DFT results

Compound & System & Functional & Remark & Result \\
\hline
reaction Ru(cymene)(tmm)* → Ru(cyclo[C(CH(CH3)2)CHCHC(CH2)CHCH])(tmm)* + H* on Ru(0001) precovered with 10.1 H per nm² & 1.59 nm² cell, cymene: p-cymene, tmm: trimethylenemethane & harmonic transition-state theory on r²SCAN+rVV10//rev-vdW-DF2 & the same calculation in rev-vdW-DF2 missed its lab check on clean surfaces' barriers; the search may have missed a lower arrangement of the layer; may be too fast, as any rise to the separated fragments isn't counted & log10 k$_{fwd}$ (s⁻¹) at 200 °C 12.0; log10 k$_{fwd}$ (s⁻¹) at 300 °C 12.2; log10 k$_{fwd}$ (s⁻¹) at 400 °C 12.3 \\
the reaction RhCp(CO)2* + O* → Rh(cyclo[CCHCHCHCH])(CO)2* + OH* on Rh(211) & - & harmonic transition-state theory on optB88-vdW//rev-vdW-DF2 & the same calculation in rev-vdW-DF2 missed its lab check on barriers; a bond is so stretched that an adsorbate may be little more than its pieces; the barrier may be far too high, as the path may not begin at the reactant's lowest pose & log10 of the site-normalized forward rate constant in s⁻¹ at unit coverages, 200 °C -2.2; log10 of the site-normalized forward rate constant in s⁻¹ at unit coverages, 300 °C 0.4; log10 of the site-normalized forward rate constant in s⁻¹ at unit coverages, 400 °C 2.3 \\
surface step NH$_{3}$* + Br* → NH$_{2}$* + HBr* on the (321) face of molybdenum & - & harmonic transition-state theory on r²SCAN+rVV10//rev-vdW-DF2 & the same calculation in rev-vdW-DF2 missed its lab check on barriers; only an estimate, as no saddle converged & log10 of the site-normalized forward rate constant in s⁻¹ at unit coverages, 200 °C -3.8; log10 of the site-normalized forward rate constant in s⁻¹ at unit coverages, 300 °C -0.9; log10 of the site-normalized forward rate constant in s⁻¹ at unit coverages, 400 °C 1.2; common logarithm of the rate constant of the back reaction in s⁻¹ per site, at 300 °C and unit coverages 11.7 \\
the reaction (Cp)* → CHCHCHCHCH* on Ni(111) & - & harmonic transition-state theory on rev-vdW-DF2 & this method missed its lab check on barriers & log10 k$_{fwd}$ (s⁻¹) at 200 °C 3.7; log10 k$_{fwd}$ (s⁻¹) at 300 °C 5.2; log10 k$_{fwd}$ (s⁻¹) at 400 °C 6.3; base-10 logarithm of the reverse reaction rate constant in s⁻¹ at 300 °C 9.3 \\